## β-Si₃N₄(0001) with 6.0 × 10¹⁴ cm⁻² OH and 6.0 × 10¹⁴ cm⁻² NH, reaction O-H* + Ru(EtCp)(dmpd) → O-Ru(dmpd)* + EtCpH (Ru(EtCp)(dmpd) = (2,4-dimethylpentadienyl)(ethylcyclopentadienyl)ruthenium), A = 1.50 nm² per cell
optB88-vdW//r2SCAN+rVV10 results
remark: not checked against measurements; the slab has a lower form
reaction energy from the separated reactants to the adsorbed products: -0.03 eV
overall reaction energy, separated reactants to separated products: 1.28 eV
product desorption energy: 1.31 eV

## a-Al₂O₃/a-SiO₂ stack, O atom (bonded to 3 Al at 1.75 to 2.14 Å; 3.6 Å from the defect's centre; 1.2 Å into the amorphous Al2O3 from the interface) at interstitial H (charge -1; 0.5 Å into the amorphous Al2O3 from the interface) in a stack
PBEsol ΔSCF on HSE06 geometries results
remark: atoms' shifts narrowly missed their lab check; one small model of the interface; includes a wider rearrangement of the stack
O 1s chemical shift relative to the same atom in the absence of the defect: 0.41 eV
initial-state O 1s binding energy shift relative to the same atom in the defect-free structure: 0.42 eV
final-state term of ΔEB(O 1s) relative to the same atom in the defect-free model: -0.01 eV

## gas-phase reaction W(NtBu)2(NMe2)2 + NH3 → W(NtBu)2(NH2)(NMe2) + HNMe2
ωB97M-V//PBE0-D3(BJ) results
remark: not checked against measurements
ΔH_rxn at 298 K: 11.1 kJ mol⁻¹
ΔrG (298 K, 1 bar): 4 kJ mol⁻¹
ΔrG (500 K, 1 bar): -2 kJ mol⁻¹
ΔrG (700 K, 1 bar): -9 kJ mol⁻¹

## gas-phase reaction W(NEt2)5 → WH(NEt2)4 + EtN=CHMe
ωB97M-V//PBE0-D3(BJ) results
remark: not checked against measurements
ΔH_rxn at 298 K: 79.8 kJ mol⁻¹
ΔrG (298 K, 1 bar): 11 kJ mol⁻¹
ΔrG (500 K, 1 bar): -36 kJ mol⁻¹
ΔrG (700 K, 1 bar): -80 kJ mol⁻¹

## otherwise H-passivated C(111) diamond surface, reaction C2H2(g) → C2H2* (addition to dangling bonds; one C atom bonds to each site) at two neighbouring top atoms (bare C and bare C), A = 0.88 nm² per surface cell
r2SCAN+rVV10 results
remark: this method missed its lab check on barriers; a spin crossing wasn't calculated; a structure isn't fully relaxed; its electronic state is in doubt
transition-state energy relative to the separated reactants: -0.15 eV

## ZrO₂:Y,Ti (P21/c monoclinic), Y on 6.25% and Ti on 3.12% of cation sites, compensating vacancies on 1.56% of O sites, fully relaxed Zr₂₉Y₂TiO₆₃ supercell, one special quasi-random structure
HSE06 on r2SCAN+rVV10 geometries results
remark: not checked against measurements
HOMO offset relative to the polar orthorhombic Pca2_1 phase, with levels aligned at the anions: 0.00 eV
CBM relative to the polar Pca21 phase's CBM, anion-aligned: -0.01 eV

## TiO₂:Al (rutile, 2 Al_Ti + 1 V_O in 8 f.u.), epitaxial (110) film at 50% of the coherent strain on RuO₂, lowest in energy of the configurations tested, space group Cm, referred to ideal rutile axes, a ≤ b
PBEsol results
remark: not checked against measurements
unit-cell dimension a: 4.509 Å
unit-cell edge length b: 4.509 Å
cell parameter along the c axis: 3.021 Å
unit-cell volume per formula unit (V/Z): 30.70 Å³
maximum angular distortion of the unit cell from 90°: 1.9 deg

## amorphous InGaZnO₄ with a surface OH concentration of 6.9 per nm², reaction O-Sn(OMe)3* + H2O → O-Sn(OH)(OMe)2* + MeOH (co-reactant's ligand exchange; following O-H* + Sn(OMe)4 → O-Sn(OMe)3* + MeOH; the grafted Sn is bonded to one O and one OH of the surface), A = 1.16 nm² per surface cell
ωB97M-V//r2SCAN+rVV10 results
remark: r2SCAN+rVV10 missed its lab check on barriers; a higher saddle may lie on the way; one patch of a glass that a learned potential made; the barrier may be largely the molecule's release from another site
transition-state energy relative to the adsorbed state: 1.02 eV
transition-state energy relative to the separated reactants: 0.00 eV
reverse barrier height with respect to the products in their adsorbed state: 0.66 eV
maximum uphill energy along the full pathway through desorption, from any state to any later one: 1.27 eV

## a-Al₂O₃/a-InGaZnO₄ stack, added N atom (bonded to 3 Al at 1.82 to 2.00 Å and 1 In at 2.16 Å; 2.6 Å into the amorphous Al2O3 from the interface) at an O vacancy with added N (charge -1; 2.6 Å into the amorphous Al2O3 from the interface) in a stack
r2SCAN ΔSCF on HSE06 geometries results
remark: atoms' shifts narrowly missed their lab check; one small model of the interface; includes a wider rearrangement of the stack
EB(N 1s) with respect to the VBM of a-InGaZnO₄, calibrated with a single experimental peak: 394.25 eV

## wurtzite Al₀.₇₅Sc₀.₂₅N in which Be replaces 4.17% of the cations and O replaces 4.17% of the anions, 0 GPa, one Al₃₄Sc₁₂Be₂N₄₆O₂ quasirandom supercell, spatially uniform +P to −P switching through P6_3/mmc
r2SCAN+rVV10 results
remark: this method missed its lab check; real films switch at far lower fields
forward-switching intrinsic Ec, from the steepest gradient of the energy–polarization path: 16.9 MV/cm
intrinsic coercive field from the maximum slope of the switching path, backward: 16.6 MV/cm

## amorphous Ga-Zn oxide (Ga:Zn = 1:1), O atom (bonded to 1 Ga and 2 Zn; 3.97 Å from the defect) at an O vacancy holding one H (charge +1; as H on metal; the missing O was bonded to 2 Ga and 1 Zn; nearest metals Zn at 1.9 Å, Ga at 2.1 Å, Ga at 2.2 Å, Ga at 3.2 Å and Zn at 3.2 Å)
r²SCAN results
remark: not checked against measurements; a learned potential made the glass; without the cell's charged background, about 0.2 eV higher per unit of positive charge; with the core hole its sign may differ
initial-state chemical shift of the O 1s binding energy from its mean in the defect-free film: -0.45 eV
initial-state oxygen 1s core-electron binding energy minus that of the same atom without the defect: -0.17 eV

## diamond cubic Si [Fd-3m, No. 227], S_Si-Clᵢ complex, charge 0, spin 1/2, about Cs symmetry, nucleus: Si with 4 Si at 2.35 to 2.36 Å, 5.61 Å from the atom with the most spin, mean of 2 alike
PBEsol on HSE06 geometries results
remark: the isotropic part lacks core polarization
isotropic HFCC of ²⁹Si: -35.1 MHz
anisotropic ²⁹Si hyperfine constant b (A∥ = a + 2b): -1.51 MHz

## vanadium on Zr's site in free-standing monolayer 1T-ZrSe2
r2SCAN+rVV10 + SOC results
remark: depends on the cell's size; such values missed their lab check
(1+/2+) double donor level above the valence band: -0.81 eV
(1+/2+) double donor level below the conduction band: 1.50 eV
(+2/+1) transition level referenced to vacuum: -6.65 eV
(0/1+) donor level above the valence band: -0.39 eV
donor ionization energy (0/1+): 1.08 eV
(+1/0) transition level referenced to vacuum: -6.22 eV

## (100)-(2×1) Si₀.₅Ge₀.₅ with a single H on each dimer atom, having adsorbed 4.9 HF per nm², removal of one surface atom as SiF3(g), surface area of 1.23 nm² per cell
r2SCAN+rVV10 results
remark: not checked against measurements; a rebuilt layer, which a real surface needn't reach; an upper bound; one random arrangement of the alloy
E_removal (easiest site found, any ligands from the surface): 3.13 eV

## reactant complex for gas-phase oxidative addition of CH₃OH to Co(CO)₂(NO) to give CoH(CH₃O)(CO)₂(NO), singlet state
ωB97M-V//ωB97X-D3(BJ) results
remark: not checked against measurements; spin-contaminated
enthalpy minus the summed enthalpies of the isolated reactants, all at 298 K: -61.2 kJ mol⁻¹

## OH-terminated amorphous Ta₂O₅ (4.7 OH nm⁻²), reaction Hacac → acac* + H* (by O-H scission; Hacac = acetylacetone (enol)), A = 1.27 nm² per cell
ωB97M-V//r2SCAN+rVV10 results
remark: r2SCAN+rVV10 missed its lab check on barriers; one patch of a glass that a learned potential made; the slab has a lower form
ΔE‡ (from the adsorbed state): 0.33 eV
transition-state energy relative to the separated reactants: -1.11 eV

## amorphous In-Ga-Zn oxide (In:Ga:Zn = 2:1:3), Ga atom (with a share of the trapped electrons; neighbours O at 1.89, 1.93 and 1.96 Å; nearest metal In at 2.83 Å; 1.55 Å from the defect) at an O vacancy (charge 0; the missing O was bonded to 1 In, 2 Ga and 1 Zn; nearest metals Ga at 1.5 Å, In at 1.9 Å, Zn at 2.0 Å, Ga at 2.4 Å and In at 3.2 Å)
LAK on r2SCAN geometries results
remark: such values missed their lab check; a learned potential made the glass
gallium-71 quadrupolar coupling C_Q: -19.7 MHz
asymmetry parameter η of the electric field gradient tensor: 0.45

## GaN [F-43m], S on N's site at the intrinsic stacking fault on (111), charge +1
r²SCAN results
remark: not checked against measurements
dopant segregation energy at the site closest to the fault plane, taken from the side of the polar fault with the lower dopant energy, negative values meaning segregation is favored: 0.164 eV
dopant segregation energy at the most favorable site near the fault, taken from the side of the polar fault with the lower dopant energy, negative values meaning segregation is favored: -0.025 eV

## Sc-doped wurtzite GaN with Sc on 25% of cation sites, biaxially strained (0%) (0001) film, single Ga₃₆Sc₁₂N₄₈ SQS, coherent polarization reversal through the layered hexagonal phase
r²SCAN results
remark: not checked against measurements
energy barrier to polarisation reversal, ΔEb: 385.6 meV per formula unit
E_reversed − E_initial (dopants fixed in place): 2.1 meV per formula unit

## reaction GaH(OH₂)⁺(g) → GaH⁺(g) + H₂O(g)
ωB97M-V//ωB97X-D3(BJ) results
remark: not checked against measurements
dissociation energy at 0 K: 1.33 eV

## substitutional I at a site 4.0 Å below the Rh(110) surface
BEEF-vdW on rescaled rev-vdW-DF2 geometries results
remark: the same calculation in rev-vdW-DF2 missed its lab check on pure metals
energy to replace one rhodium atom with iodine, referred to gaseous HI less half a molecule of H₂ and to solid rhodium: 2.12 eV
energy of segregation from the corresponding site 5.2 Å deep to this site (negative if favorable): -0.09 eV

## In-Ga-Zn oxide (amorphous, 2:1:1 metal atomic ratio), O atom (bonded to 2 In and 1 Ga; to 2 In and 2 Ga without the defect; 3.26 Å from the defect) at an O vacancy (charge 0; the missing O was bonded to 1 In, 1 Ga and 1 Zn; nearest metals Zn at 1.5 Å, Ga at 1.7 Å, In at 2.1 Å, Ga at 2.9 Å and Zn at 3.5 Å)
r²SCAN results
remark: such values missed their lab check; a learned potential made the glass
electric quadrupole coupling constant C_Q of the O-17 nucleus: -4.08 MHz
asymmetry parameter η of the electric field gradient tensor: 0.87

## indium zinc oxide (amorphous, 1 In per 1 Zn), In atom (neighbours O at 2.10, 2.18, 2.18, 2.19, 2.27 and 2.42 Å; nearest metal In at 3.23 Å; 3.53 Å from the defect) at an O vacancy (charge +2; the missing O was bonded to 3 In and 1 Zn; nearest metals In at 2.1 Å, Zn at 2.5 Å, In at 2.6 Å, In at 2.6 Å and In at 3.5 Å)
HSE06 on r2SCAN geometries results
remark: such values missed their lab check, which had only other elements; a learned potential made the glass; includes a lasting rearrangement of the glass
C_Q (e²qQ/h) of ¹¹⁵In: 230 MHz
asymmetry parameter η of the electric field gradient tensor: 0.25

## Mo(110), with half a layer of O in threefold hollows (2×1), one impact of a neutral 25 eV Ar atom, 0° off-normal, 0 K slab, initial line of flight 0.72 Å from O (1.1 Å above z = 0) and 0.97 Å from Mo (0.1 Å below), depth z positive into the slab from the outermost host atom
r2SCAN molecular dynamics results
remark: one trajectory, not a mean
projectile depth at 46.3 fs: -1.61 Å
projectile depth at 60.9 fs: -2.12 Å
projectile depth at 74.8 fs: -2.66 Å
projectile depth at 88.6 fs: -3.22 Å
projectile depth at 102.4 fs: -3.77 Å

## Ge(110) surface covered with adsorbed hydrogen, reaction SiH3(g) + H* → SiH4(g) (abstraction by a radical) at a surface Ge atom, A = 1.36 nm² per surface cell
r2SCAN+rVV10 results
remark: the surface has already gained unpaired spins
ΔZPE_ads before reaction: 0.07 eV

## gas-phase dissociation Zr(allyl)Cl3⁻ → Zr(allyl)Cl2⁻ + Cl
ωB97M-V//ωB97X-D3(BJ) results
remark: not checked against measurements
dissociation energy at 0 K: 4.69 eV

## clean Si(111)-(2×2) adatom reconstruction, neutral Al atom on Si's site, A = 1.54 nm² per surface cell
HSE06-D3(BJ)//r2SCAN+rVV10 results
remark: r2SCAN+rVV10 missed its lab check; the reference has a trapped carrier, so it depends on that one's depth
segregation energy from the sixth atomic layer to an adatom's place (negative if favourable): -1.33 eV
segregation energy from the sixth atomic layer to the top atomic layer (a site that bears an adatom) (negative if favourable): -0.94 eV
segregation energy from the sixth atomic layer to the top atomic layer (a threefold site) (negative if favourable): -0.67 eV
6th-to-2nd-layer segregation energy, negative when segregation is favoured: -0.58 eV
segregation energy, 6th atomic layer → 3rd atomic layer (negative = favourable): -0.37 eV

## gaseous [MnI2]2
ωB97M-V//PBE0-D3(BJ) results
remark: spin-contaminated; a ground state's spin is unsure
energy of the undecet relative to the singlet: 7.5 kJ/mol

## adlayer of WCp on Si-terminated tetragonal WSi2(112), in-plane cell area 1.24 nm²
RPBE//rev-vdW-DF2 results
remark: not checked against measurements
mean formation energy per adsorbate at 0.8 per nm², against W(s), CH₄(g) and H₂(g): 5.08 eV
mean formation energy per adsorbate at 1.6 per nm², against W(s), CH₄(g) and H₂(g): 5.20 eV
mean formation energy per adsorbate at 2.4 per nm², against W(s), CH₄(g) and H₂(g): 5.38 eV
mean formation energy per adsorbate at 3.2 per nm², against W(s), CH₄(g) and H₂(g): 5.54 eV
mean formation energy per adsorbate at 4.0 per nm², against W(s), CH₄(g) and H₂(g): 6.21 eV

## 4H-SiC, Ga_Si-Oᵢ complex, 4H polytype, charge +1, Cs symmetry, local vibrational mode: the 2nd highest of 3, mostly of atoms other than the defect's O
PBEsol at r2SCAN's lattice results
remark: may lie within the host's longitudinal optical band
harmonic wavenumber ν̃: 966 1/cm

## reaction Ir(hfac)* + O* → Ir(CF3C(O)CC(CF3)O)* + OH* on Ir(211), hfac: hexafluoroacetylacetonate
rev-vdW-DF2 results
remark: this method missed its lab check
activation energy relative to the separately adsorbed reactants: 1.38 eV

## Er-doped m-HfO₂ (P21/c), 18.8 cat% Er, with 4.69% compensating O vacancies, fully relaxed Hf₂₆Er₆O₆₁ supercell, one special quasi-random structure
r2SCAN+rVV10 results
Er effective coordination number: 6.5
mean bond distance of Er to its bonded neighbours: 2.265 Å
Hf effective coordination number: 6.4
mean bond distance of Hf to its bonded neighbours: 2.115 Å
O effective coordination number: 3.3
mean bond distance of O to its bonded neighbours: 2.135 Å